Within r²SCAN+rVV10, a surface W atom (bonded to 10 W, and to Cl of the adsorbate; level with the adsorbate-free surface's top heavy atom; one of 2 alike) beside reacted HCl (split into Cl (on W) and H (on W)) on clean W(110) surface (surface coverage 0.88 nm⁻²) (remark: other products may be lower) is found to have a minimum W–W bond length of 2.67 Å, a longest W-W bond distance of 3.18 Å and a bond length between surface W and adsorbate Cl of 2.48 Å.